Simulation summary

Formula, Case, Method, Remark, Minimum Mo–O bond length [Å], Largest bonded Mo–O distance [Å], Length of the Mo–Cl bond [Å], Closest Mo–O contact distance to the surface [Å], d_max(Mo–O) to the surface [Å], Height z (z = 0 at the top heavy atom of the adsorbate-free surface) [Å]
adsorbate-free β-Ga2O3(010), "Mo atom (in ClMoO2; bonded to 2 O and Cl, and to 2 O of the surface) of reacted MoO2Cl2 (split into ClMoO2 (on Ga and O) and Cl (on Ga)), surface coverage 0.73 nm⁻²", r2SCAN+rVV10, "the surface is metastable, as it has a lower form; other products may be lower", 1.67, 1.76, 2.70, 1.80, 1.99, 1.6